First-principles data

At the PBE+D3(BJ) level, AlB3N4 (Imm2, No. 44) (at 6 GPa) shows a longest distance from Al to its first shell of neighbours of 1.686 Å and a change in volume of -11.71 %.
According to PBEsol, In2Al2N3As (Cm, No. 8) (+2.4% uniaxial deformation along [010]) has a longest distance from Al to its first shell of neighbours of 2.060 Å and a mean transverse strain of -0.693 %.